Rh4IrCu (C2/m) by DFT-r2SCAN => formation energy 0.06 eV/atom
C18H18N4O8S2Zn (P-1) by r2SCAN+rVV10 => mean Bader basin volume (N) 14.2 Å³, mean Bader basin volume (H) 3.9 Å³, mean Bader basin volume (Zn) 9.1 Å³, mean Bader basin volume (C) 9.0 Å³, mean Bader basin volume (O) 17.0 Å³, mean Bader basin volume (S) 23.7 Å³
Hf3Mo2Zn (Cmmm) by DFT-r2SCAN => states at the Fermi level 0.83 per eV per atom
VPd5Zn (P4/mmm) by DFT-r2SCAN => mean spins with what they induce (V) 1.25 μB
Pa3Pu2O9 (I-4m2) by r2SCAN+U => sizes of spin moments (with spin-orbit coupling, Pa) 0.28 μB, sizes of spin moments (with spin-orbit coupling, Pu) 4.34 μB, net spin moment (with spin-orbit coupling) 11.71 μB per formula unit
CsHgTe2 (Cccm) by r2SCAN+rVV10 => states at the Fermi level per eV per atom of its element (Hg 5d) 0.018, states at the Fermi level per eV per atom of its element (Te 5s) 0.017, states at the Fermi level per eV per atom of its element (Te 5p) 0.48
LaGdO2Te (I4mm) by DFT-r2SCAN => electrons per atom (filled shells, Te 5p) 4.7, band centre from the valence band top (filled shells, Te 5p) -1.61 eV
Al2GeO4(OH)2 (C2/c) by DFT-r2SCAN => elastic constant (C46) -11.6 GPa